Calculated properties

trigonal ditantalum nitride (Ta₂N) in P3̄m1, No. 164, (101̄0) slab, 5.4-Å-thick slab by DFT-PBE => mean nearest-neighbor separation 2.099 Å, geometric slab thickness excluding atomic radii 3.944 Å, closest atom–atom distance 2.063 Å
Sn₂ZrPtS₄Se₄, two-dimensional structure by DFT-PBEsol => mean nearest-neighbor separation 2.510 Å, distance between the outermost atomic planes 3.332 Å, cell length a 7.292 Å, b-axis length 12.84 Å, average nearest-neighbor distance around Pt (CN = 6) 2.440 Å, average nearest-neighbor distance around Zr (CN = 6) 2.620 Å
chalcopyrite silver gallium selenide in I4̄2d, No. 122, (110) slab, 6.3-Å-thick slab by DFT-PBEsol => mean nearest-neighbor separation 2.412 Å, geometric slab thickness excluding atomic radii 4.985 Å
hexagonal LiAg in P6₃/mmc, No. 194, (101̄0) slab, 5.1-Å-thick slab by DFT-PBE => mean nearest-neighbor separation 2.722 Å, geometric slab thickness excluding atomic radii 4.465 Å, closest atom–atom distance 2.699 Å
titanium dioxide-B, (001) slab, 12.5-Å-thick slab by DFT-PBEsol => mean nearest-neighbor separation 1.851 Å, geometric slab thickness excluding atomic radii 10.87 Å, closest atom–atom distance 1.776 Å
orthorhombic WMoSSe₃ in Pmn2₁, No. 31, two-dimensional structure, layer number N = 1 by PBE+D3(BJ) => mean nearest-neighbor separation 2.470 Å, distance between the outermost atomic planes 3.408 Å, cell length a 3.251 Å, b-axis length 5.629 Å
Ta2As3P in Cm, (010) surface, 8.3 Å film by DFT-PBEsol => mean nearest-neighbor separation 2.521 Å, geometric slab thickness excluding atomic radii 6.927 Å, closest atom–atom distance 2.410 Å
monoclinic Zr₂Ti₂NbN₅ in C2/m, No. 12, (100) slab, 8.9-Å-thick slab by DFT-PBEsol => mean nearest-neighbor separation 2.046 Å, geometric slab thickness excluding atomic radii 7.730 Å, closest atom–atom distance 1.908 Å